DFT results

Calculations on the splitting of adsorbed CNH into adsorbed CN and one hydrogen adatom on the silicon-terminated (210) face of TiSi (axis lengths b < c < a) with optB88-vdW//rev-vdW-DF2 (remark: not checked against measurements) yield a reaction energy with each species adsorbed separately of -0.04 eV.
Calculations on Ar on Ir's site at the 1/2⟨110⟩ 60° dislocation in Ir in Fm-3m (Burgers vector 1/2⟨110⟩, line along ⟨110⟩, glide plane (111), one defect per 8.1 Å of line) with PBEsol yield an Ar nearest-neighbour distance at the dislocation core of 2.65 angstrom, a Löwdin charge on Ar at the dislocation core of 0.25 e, a distance r from the core center, most stable site of 4.2 angstrom and an excess Voronoi cell volume at its preferred segregation site in the solute-free core of 8.2 %.
With PBEsol + Boltzmann transport, we obtain for Cu in Fm-3m a λ_mfp at 295 K, from ρλ/ρ_e-ph of 40.2 nm and a current-weighted electron mean free path at 295 K of 41.4 nm.
Calculations on a freestanding HfO₂ membrane with (1̄11) faces and 3 cation layers, derived from the monoclinic P21/c polymorph (uncovered surfaces) with r2SCAN+rVV10 (remark: not checked against measurements; the k-mesh can miss a band edge) yield a bulk-referenced electron affinity (average of the two surfaces) of 2.71 eV.
Calculations on a Cᵢ-In_Si pair in diamond cubic silicon in Fd3̄m, no. 227 (charge 0, spin 1/2, about Cs symmetry, nucleus: Si with 1 C at 1.80 Å, 3 Si at 2.33 to 2.48 Å and 1 In at 3.02 Å, 1.8 Å from the atom with the most spin) with HSE06 (remark: sensitive to the k-mesh; rough, as it's sensitive to the k-mesh; the isotropic part lacks core polarization) yield a ²⁹Si A-tensor principal component of least magnitude of 34.4 MHz, a ²⁹Si principal hyperfine coupling constant (intermediate in magnitude) of 37.8 MHz and a largest-magnitude principal value of the ²⁹Si hyperfine tensor of 37.9 MHz.
Calculations on one CO2 molecule in BPSG oxide with atomic ratios B/Si = 3/14 and P/Si = 2/14 (simulation cell Si₂₈B₆P₄O₇₅) (most stable site in a single supercell, center 2.71 Å from the nearest unperturbed host atom, shortest guest–host distance d(C–O) = 2.77 Å, static) with r2SCAN+rVV10 (remark: the glass is a bond-switching model) yield a net charge of the molecule from Bader analysis of -0.02 e, a greatest distance between bonded atoms of the molecule of 1.170 angstrom, a maximum atomic displacement of the glass of 0.11 angstrom and a ΔE_strain of the amorphous host of 0.03 eV.
With LDA, we obtain for anatase TiO2 with 1 Te for Ti in 16 formula units (stress-free, space group P-4m2, the ideal anatase cell's axes a ≤ b) (remark: not checked against measurements; functionals give different space groups; includes local shifts around the defects) an ionic contribution to the polarization based on formal charges of 0.0 μC cm⁻².
Calculations on the gas-phase dissociative electron attachment e⁻ + PdCp(NH2) → Pd(NH2)⁻ + Cp with r2SCAN-D4//ωB97X-D3(BJ) (remark: not checked against measurements) yield a thermodynamic energy threshold E_thr at 0 K of 1.19 eV.
Calculations on wurtzite-structure GaN with 4.17% of its cation sites occupied by Sb (0 GPa, Ga₄₆Sb₂N₄₈ quasirandom supercell, single configuration, one polar domain) with r2SCAN (remark: not checked against measurements) yield an elastic tensor component C11 of 336 GPa, an elastic tensor component C12 of 127 GPa, an elastic tensor component C13 of 96 GPa, an elastic tensor component C33 of 364 GPa and an elastic tensor component C44 of 91 GPa.
Calculations on N_Si in β-silicon nitride in P6₃/m, no. 176 (charge -2, spin 1/2, about C1 symmetry, nucleus: Si with 4 N at 1.72 to 1.77 Å, 2.8 Å from the atom with the most spin) with HSE06 yield a spin density integrated over the atom's Voronoi cell of 0.015 electrons, a N_s↑ − N_s↓ in the atom's PAW sphere of 0.001 electrons, a p-orbital spin population in the atom's PAW sphere of 0.004 electrons and an integrated d spin density inside the atomic PAW sphere of 0.005 electrons.
With LAK on r2SCAN geometries, we obtain for an O atom (bonded to 3 Ga; 2.62 Å from the defect) at an O vacancy holding one H (charge +1; as H on metal; the missing O was bonded to 3 Ga; nearest metals Ga at 1.7 Å, Ga at 2.0 Å, Ga at 2.2 Å, Ga at 3.5 Å and Ga at 3.5 Å) in a-In–Ga–Zn–O with cation ratio In:Ga:Zn = 1:3:2 (remark: such values missed their lab check; a learned potential made the glass) a ¹⁷O quadrupole coupling C_Q (eQV_zz/h) of 4.27 MHz.
With RPBE//r2SCAN+rVV10, we obtain for the reaction Al(NH3)2* + 3 F* → Al vacancy + AlF3(NH3)2(g) at a top Al atom (originally bonded to 3 O and 3 F) on fluorinated (0001)-oriented alpha-phase Al₂O₃, fluorine areal density 15.3×10¹⁴ cm⁻² (surface area of 1.37 nm² per cell) (remark: not checked against measurements) an E_des of the etch product of 0.24 eV.
Calculations on the third transition state in the aqueous cleavage of the Si-O bond of Si(OSiH3)F2-OSiH3 (a cluster model of SiO2) by HF (1 further explicit water, etchant at 1 mol/L, associative path; at this point: Si-O breaks) with ωB97M-V/SMD//B3LYP-D4 yield a bond order (Wiberg) of the Si–O linkage to the departing fragment of 0.22, a central Si atomic charge (IAO) of 2.07 e and an IAO charge q(O) of the leaving atom of -0.87 e.
With HSE06 on r2SCAN+rVV10 geometries, we obtain for Y-doped layered hexagonal Al₀.₆₇Sc₀.₃₃N (4.17% of cation sites, layers held flat) (σ = 0, single SQS configuration, Al₃₀Sc₁₆Y₂N₄₈) (remark: not checked against measurements) an energy above the wurtzite phase of 84.2 meV per formula unit.
With r2SCAN+rVV10, we obtain for a substrate-free ZrO₂ film 8 cation layers thick, cut parallel to the (100) plane of the tetragonal P42/nmc crystal (top and bottom surfaces each with 3 HF added per 37 Å², Miller indices of the 3.6 × 3.6 × 5.2 Å cell) (remark: not checked against measurements; it may have no barrier to the lower form; only metastable) an in-plane surface stress τ in the direction of the 5.20 Å cell vector (positive in tension) of -1.61 N/m, a diagonal component of the surface stress tensor perpendicular to the 5.20 Å lattice vector (tension taken as positive) of -1.92 N/m and an abs. shear surface stress (along the 5.20 Å cell axis) of 0.35 N/m.
Calculations on interstitially incorporated Al in amorphous Zn₂SiO₄ (ensemble mean over amorphous models, lowest-energy site in each) with r2SCAN (remark: not checked against measurements; a learned potential made the glass; charge or spin leaves the guest in some cells; a charge between them is left out, as it didn't stay on the guest) yield a trap level E_t − E_v (+/3+) of 2.13 eV.